compound, symmetry, theory, total magnetic moment per atom [μB/atom]
Sr2Ni12As7, P-6, r2SCAN, 0.00
rock-salt gallium telluride, Fm-3m, r²SCAN+rVV10, 0.00